Ca2RhNbO6 [P21/c, #14], at 600 kelvin by r2SCAN -> frequency below which phonons contribute 50% of κL 81 cm-1, frequency below which phonons contribute 90% of κL 264 cm-1
Sc6IrO12 [R-3, #148] by r2SCAN -> 298 K rms displacement ⟨u_c²⟩^(1/2) of scandium atoms 0.067 Å, rms displacement of Sc perpendicular to c at 298 K 0.072 Å, 298 K rms displacement ⟨u_c²⟩^(1/2) of iridium atoms 0.051 Å, rms displacement of Ir perpendicular to c at 298 K 0.052 Å, 298 K rms displacement ⟨u_c²⟩^(1/2) of oxygen atoms 0.075 Å, rms displacement of O perpendicular to c at 298 K 0.082 Å
double perovskite Sr2AlTaO6 [Fm-3m], holes by HSE06+SOC -> S at carrier concentration 1e+18 cm⁻³ and T = 300 K 708 uV/K, S at carrier concentration 1e+19 cm⁻³ and T = 300 K 510 uV/K, S at carrier concentration 1e+20 cm⁻³ and T = 300 K 315 uV/K, S at carrier concentration 1e+21 cm⁻³ and T = 300 K 141 uV/K
marcasite-type iron diphosphide by r2SCAN -> cv at 298 K 0.506 J g⁻¹ K⁻¹
Ag2MnAlTe4 [I-4, #82] by r2SCAN+rVV10 -> average vibrational frequency of the silver atoms 84 cm-1, average vibrational frequency of the manganese atoms 165 cm-1, average vibrational frequency of the aluminum atoms 269 cm-1, average vibrational frequency of the tellurium atoms 103 cm-1
Nb2PdS6 [C2/m], electrons by r2SCAN+SOC (remark: The undoped crystal's own electrons and holes change the coefficient by 10 μV/K or more up to 10²¹ per cm³ at 300 K, up to 10²¹ at 600 K and up to 10²¹ at 900 K, and the second set's often at heavier doping and lower temperature too. Those values hang on the overlap, and on giving electrons and holes the same relaxation time. r2SCAN can close a real gap. HSE06 gives these bands a gap of 0.01 eV) -> S at carrier concentration 1e+18 cm⁻³ and T = 600 K -21 uV/K, S at carrier concentration 1e+19 cm⁻³ and T = 600 K -21 uV/K, S at carrier concentration 1e+20 cm⁻³ and T = 600 K -22 uV/K, S at carrier concentration 1e+21 cm⁻³ and T = 600 K -19 uV/K
RbCoCl3 [P63/mmc], at 300 K by r2SCAN+U+rVV10 -> phonon frequency at 50% of cumulative κ_lat (grain size 100 nm) 73 cm-1, phonon frequency at 90% of cumulative κ_lat (grain size 100 nm) 200 cm-1
α-LaS2 [P21/c], at 300 K by r2SCAN -> κL,a 2.9 W/mK, b-axis lattice thermal conductivity 3.2 W/mK, c-axis phonon thermal conductivity kph 2.8 W/mK